Formula	System	Method	Remark	Hf-O bond length (min) [Å]	Maximum Hf–O bond length [Å]	Length of the Hf-O bond to the adsorbed species [Å]
HfO2 (amorphous, 6.7 surface OH per nm²)	surface Hf atom (bonded to 5 O, and to O of the adsorbate; 3.1 Å below the adsorbate-free surface's top heavy atom) beside reacted CO2 (turned into CHO3 (with OH from the slab, on Hf)), coverage 0.84 per nm²	r2SCAN+rVV10	one small patch, and a learned potential made the glass; other products may be lower	2.04	2.18	2.03